{"formula": "NaTl3Be2Cl8", "sg": "#164", "xc": "r2SCAN+rVV10", "⟨q_Bader⟩(Na) [e]": 0.88, "⟨q_Bader⟩(Tl) [e]": 0.79, "⟨q_Bader⟩(Be) [e]": 1.73, "⟨q_Bader⟩(Cl) [e]": -0.84}
{"formula": "Na3U2NpS6", "sg": "C2/m", "xc": "r2SCAN meta-GGA", "average Bader volume of Na [Å3]": 9.5, "average Bader volume of U [Å3]": 21.3, "average Bader volume of Np [Å3]": 21.2, "average Bader volume of S [Å3]": 32.4}
{"formula": "Mg4Sb2O", "sg": "#139", "xc": "r2SCAN meta-GGA", "electron density-of-states effective mass [mₑ]": 0.48, "N_C (300 K) [cm⁻³]": 8.4e+18, "gap to the next-higher conduction band [eV]": 1.69, "effective hole mass [mₑ]": 0.37, "effective hole mass for density of states calculations [mₑ]": 1.2, "VB effective density of states at room temperature [cm⁻³]": 3.2e+19}
{"formula": "Hf2FeRu", "sg": "#123", "xc": "r2SCAN meta-GGA", "EFG V_zz (Hf) [×10²¹ V/m²]": 6.09, "EFG asymmetry parameter η at the Hf site": 0.91, "modulus of the hafnium nuclear quadrupole coupling e²Qq/h [MHz]": 497, "highest nuclear quadrupole resonance frequency of hafnium [MHz]": 96.9, "EFG V_zz (Fe) [×10²¹ V/m²]": -0.02}
{"formula": "Th2NbB6C3", "sg": "#191", "xc": "r2SCAN meta-GGA", "bulk resistivity times mean free path along the axis where the product is largest [×10⁻¹⁶ Ω m²]": 27.1}
{"formula": "C7H13N3O3", "sg": "P-1", "xc": "r2SCAN+rVV10 shifted to the HSE06 gap", "direct absorption edge (α = 1 μm⁻¹) [eV]": 6.32, "computed onset energy in excess of the band gap E_g [eV]": 0.03, "direct absorption edge (α = 10 μm⁻¹) [eV]": 6.36, "direct-transition absorption coefficient α(589 nm) [per μm]": 0.00, "ideal PCE at 0.5 μm absorber thickness (direct transitions only) [%]": 0.0}
{"formula": "SbAs2", "sg": "C2/m", "xc": "r2SCAN+rVV10", "density of states at the Fermi level [per eV per atom]": 0.068}
{"formula": "Mg2VAu8", "sg": "C2/m", "xc": "r2SCAN meta-GGA", "⟨q_Bader⟩(Mg) [e]": 1.64, "⟨q_Bader⟩(V) [e]": 1.26, "⟨q_Bader⟩(Au) [e]": -0.57}
{"formula": "Rb2SrMnBr6", "sg": "Fm-3m", "xc": "r2SCAN+U+rVV10", "splitting between the top valence band and the next same-spin band [eV]": 0.00}
{"formula": "SiAsS", "sg": "#2", "xc": "r2SCAN+rVV10", "elastic modulus c44 [GPa]": 2.6, "elastic modulus c55 [GPa]": 13.7, "elastic modulus c66 [GPa]": 34.3, "elastic modulus c14 [GPa]": -3.3, "elastic modulus c15 [GPa]": -0.2, "elastic modulus c16 [GPa]": -0.8}
{"formula": "CmTiO3Cl", "sg": "#12", "xc": "r2SCAN shifted to the HSE06 gap", "direct absorption edge (α = 1 μm⁻¹) [eV]": 4.62, "computed onset energy in excess of the band gap E_g [eV]": 0.14, "direct absorption edge (α = 10 μm⁻¹) [eV]": 5.17, "direct-transition absorption coefficient α(589 nm) [per μm]": 0.00, "ideal PCE at 0.5 μm absorber thickness (direct transitions only) [%]": 0.0}
{"formula": "LiAgF4", "sg": "#15", "xc": "HSE06 hybrid DFT", "computed smallest direct band-gap energy E_g,dir [eV]": 3.52, "computed band-gap energy (incl. SOC) [eV]": 3.39}